Simulation summary

When MgZnO2 (Pmc21) with Mo on 6.25% of the Mg sites (1.3×10²¹ cm⁻³) (ordered alloy, periodic array of neutral dopants, at the undoped r2SCAN lattice, site symmetry 1, no spin-orbit coupling) is calculated with TASK on r²SCAN geometries (remark: not checked against measurements; another form is close in energy, and other methods may prefer it; its carriers are neither clearly free nor bound), the dopant-induced VB edge shift (host-core reference) is -0.047 eV, the Bloch character retained by the valence band edge is 92 %, the Mo character at the top of the valence band is 0.6 % and the minority-spin VBM minus majority-spin VBM is 0.029 eV. When Be-doped BAs (F-43m, 5.7×10²⁰ cm⁻³, 1.56% of B sites substituted) (non-SOC calculation, ordered array of neutral impurities, host at its undoped r2SCAN lattice constants) is calculated with HSE06 on r²SCAN geometries (remark: not checked against measurements), the dopant-induced VB edge shift (host-core reference) is 0.107 eV, the Bloch character retained by the valence band edge is 96 %, the Be character at the top of the valence band is 1.6 %, the CBM shift upon doping, with host-core alignment is 0.039 eV, the conduction-band-edge spectral weight after doping is 99 % and the Be contribution to the conduction band minimum is 0.4 %. We ran TASK on r²SCAN geometries on GaAlAs2 (P-4m2) with Si on 6.25% of the Ga sites (6.8×10²⁰ cm⁻³) (ordered alloy, periodic array of neutral dopants, at the undoped r2SCAN lattice, no spin-orbit coupling) (remark: not checked against measurements) and found that its dopant-induced VB edge shift (host-core reference) is -0.055 eV, its Bloch character retained by the valence band edge is 99 %, its Si character at the top of the valence band is 0.3 %, its CBM shift upon doping, with host-core alignment is -0.125 eV, its conduction-band-edge spectral weight after doping is 95 % and its Si contribution to the conduction band minimum is 5.4 %. When InAlP2 (P-4m2) with Mg on 12.5% of the In sites (1.4×10²¹ cm⁻³) (ordered alloy, periodic array of neutral dopants, at the undoped r2SCAN lattice, no spin-orbit coupling) is calculated with LAK on r²SCAN geometries (remark: not checked against measurements), the dopant-induced VB edge shift (host-core reference) is 0.064 eV, the Bloch character retained by the valence band edge is 97 %, the Mg character at the top of the valence band is 0.7 %, the CBM shift upon doping, with host-core alignment is 0.114 eV, the conduction-band-edge spectral weight after doping is 99 % and the Mg contribution to the conduction band minimum is 1.1 %. We ran DFT (r2SCAN) on anatase TiO2 (I41/amd) doped with Ce on 6.25% of the Ti sites (1.8×10²¹ cm⁻³) (non-SOC calculation, ordered array of neutral impurities, host at its undoped r2SCAN lattice constants) (remark: not checked against measurements) and found that its dopant-induced VB edge shift (host-core reference) is -0.036 eV, its Bloch character retained by the valence band edge is 92 %, its Ce character at the top of the valence band is 3.0 %, its CBM shift upon doping, with host-core alignment is 0.022 eV, its conduction-band-edge spectral weight after doping is 85 % and its Ce contribution to the conduction band minimum is 0.2 %. When InP (F-43m) with Pb on 3.12% of the In sites (6.1×10²⁰ cm⁻³) (periodic array of neutral dopants, at the undoped r2SCAN+rVV10 lattice, no spin-orbit coupling) is calculated with TASK on r²SCAN geometries (remark: not checked against measurements), the dopant-induced VB edge shift (host-core reference) is -0.004 eV, the Bloch character retained by the valence band edge is 99 %, the Pb character at the top of the valence band is 0.6 % and the minority-spin VBM minus majority-spin VBM is 0.030 eV. When C-substituted InN (P63mc, In-site dopant fraction 6.25%, dopant concentration 2.0×10²¹ cm⁻³) (neutral-dopant supercell, cell held at the pristine r2SCAN lattice, mirror-only site symmetry, spin-orbit coupling omitted) is calculated with TASK on r²SCAN geometries (remark: not checked against measurements; the host is distorted throughout the cell), the dopant-induced VB edge shift (host-core reference) is -0.006 eV, the Bloch character retained by the valence band edge is 58 %, the C character at the top of the valence band is 0.2 %, the CBM shift upon doping, with host-core alignment is -0.151 eV, the conduction-band-edge spectral weight after doping is 82 % and the C contribution to the conduction band minimum is 1.1 %. We ran LAK on r²SCAN geometries on ZnSe (F-43m) with As on 6.25% of the Se sites (1.4×10²¹ cm⁻³) (periodic array of neutral dopants, at the undoped r2SCAN lattice, no spin-orbit coupling) (remark: not checked against measurements) and found that its dopant-induced VB edge shift (host-core reference) is 0.306 eV, its Bloch character retained by the valence band edge is 79 %, its As character at the top of the valence band is 16 %, its CBM shift upon doping, with host-core alignment is 0.145 eV, its conduction-band-edge spectral weight after doping is 99 % and its As contribution to the conduction band minimum is 2.8 %. We ran HSE06 on r²SCAN geometries on Se-doped SiGe (F-43m, 7.3×10²⁰ cm⁻³, 3.12% of Si sites substituted) (chemically ordered alloy, ordered neutral dopants, lattice constants fixed at pristine r2SCAN values, dopant site symmetry -43m, SOC neglected) (remark: not checked against measurements; its carriers are neither clearly free nor bound) and found that its dopant-induced VB edge shift (host-core reference) is -0.095 eV, its Bloch character retained by the valence band edge is 97 % and its Se character at the top of the valence band is 2.0 %. We ran HSE06 on r²SCAN geometries on InAlP2 (P-4m2) with S replacing 3.12% of the P atoms, i.e. 6.8×10²⁰ S atoms per cm³ (ordered alloy supercell, periodic charge-neutral doping, pristine r2SCAN lattice constants, SOC not included) (remark: not checked against measurements) and found that its dopant-induced VB edge shift (host-core reference) is -0.059 eV, its Bloch character retained by the valence band edge is 98 %, its S character at the top of the valence band is 1.1 %, its CBM shift upon doping, with host-core alignment is -0.072 eV, its conduction-band-edge spectral weight after doping is 92 % and its S contribution to the conduction band minimum is 2.9 %. When Si3Ge:S (P-4m2, [S] = 7.5×10²⁰ cm⁻³, 6.25% of Ge sites) (ordered alloy supercell, periodic charge-neutral doping, pristine r2SCAN lattice constants, SOC not included) is calculated with HSE06 on r²SCAN geometries (remark: not checked against measurements; its carriers are neither clearly free nor bound), the dopant-induced VB edge shift (host-core reference) is -0.104 eV, the Bloch character retained by the valence band edge is 96 % and the S character at the top of the valence band is 1.6 %. When ZnO (P63mc) with V on 2.78% of the Zn sites (1.2×10²¹ cm⁻³) (periodic array of neutral dopants, at the undoped r2SCAN lattice, no spin-orbit coupling) is calculated with LAK on r²SCAN geometries (remark: not checked against measurements), the dopant-induced VB edge shift (host-core reference) is -0.033 eV, the Bloch character retained by the valence band edge is 87 %, the V character at the top of the valence band is 0.2 %, the minority-spin VBM minus majority-spin VBM is 0.003 eV, the CBM shift upon doping, with host-core alignment is 0.011 eV and the conduction-band-edge spectral weight after doping is 99 %.